Computed values

With transition-state theory on rev-vdW-DF2//r2SCAN+rVV10 (no better than guessing on published processes), we obtain for the initial uptake of tricarbonyl(trimethylenemethane)ruthenium after the inhibitor bis(dimethylamino)dimethylsilane (100 Pa; a layer with a one-molecule gap in each cell wherever it stays) on bare Ru(0001) versus β-Si3N4(0001) with 6.0 OH and 6.0 NH per nm² (precursor at 10 Pa) (remark: this method missed its lab check on sticking probabilities; first steps on ideal surfaces, not a film's selectivity; the limits are for a further step that takes 1 s or no time; the slab has a lower form; this approach missed its lab check on selectivity; uptake on Ru(0001) may be too high) a lower bound on log₁₀(r_Ru(0001)/r_Si3N4) for hydroxylated Si3N4 at 250 °C of 13.0, a lower bound on log₁₀(r_Ru(0001)/r_Si3N4) for hydroxylated Si3N4 at 350 °C of 11.6, an upper limit of the base-10 logarithm of the rate of uptake on Ru(0001) relative to that on hydroxylated Si3N4 at 250 °C of 15.4 and an upper limit of the base-10 logarithm of the rate of uptake on Ru(0001) relative to that on hydroxylated Si3N4 at 350 °C of 14.6.